DFT results

With r²SCAN, we obtain for the (001) facet of tetragonal Li2PtAl2 in #139 a workfunction of 2.84 eV.

Calculations on AgHg2BSe4 in I-4 with HSE06+D3 yield a calculated band gap of 0.77 eV.

Calculations on CdIn2SnN4 in Pmc21 with the study of doping limits (r2SCAN+rVV10, against HSE06's band edges) yield a p-type doping limit relative to the valence band maximum of 1.98 eV and an n-type doping limit below the CBM of -1.84 eV.

With r²SCAN, we obtain for KLaO2 in R-3m a calculated Eg (direct) of 4.24 eV.

Calculations on rhombohedral K2Y2S3 in #166 with optB86b-vdW yield a calculated band gap of 0.00 eV.

With r²SCAN, we obtain for the (010) facet of orthorhombic Y2ThRu in #62 (remark: on (010), C next to Y, H to Th and Y) a CH4 dissociated-state energy with the fragments next to each other (r2SCAN meta-GGA) of -1.23 eV.

Calculations on cubic TaNS in #198 with r2SCAN+rVV10 yield an average surface energy of the equilibrium crystal shape of 1.34 J/m2, a flatness of the crystal's equilibrium form of 1, an elongation of the Wulff polyhedron of 1, a Wadell sphericity of the Wulff polyhedron of 0.94 and a formation energy of a 5 nm nanoparticle of -1.046 eV atom⁻¹.

Calculations on tetragonal Ba2Sr4Y3W6N18 in #139 with r²SCAN yield a γ (most stable face and termination) of 0.31 J/m2.

Calculations on the (110) facet of tetragonal PdSiSe3 in #128 (slab: large) with the study of adsorption in HSE06+D4 (starting from r2SCAN+rVV10's structures) yield a ΔE_ads(CO) at the HSE06-D4 level of -0.48 eV.

With r²SCAN, we obtain for the (105) facet of tetragonal LaFeOsSi2 in #119 an E_surf of 1.62 J/m2.

Calculations on cubic Mg3SnN in #221 with r²SCAN yield a V/N of 16.6 Å^3/atom.

Calculations on tetragonal TiVB3 in #141 (spin polarisation off) with r²SCAN yield a V/N of 8.7 Å^3/atom.